Simulation summary

Calculations on Pt₂BeGa [No. 225] with SevenNet-0 (machine-learned potential) (remark: without LO-TO splitting) yield a top zone-centre optical mode of 138 1/cm.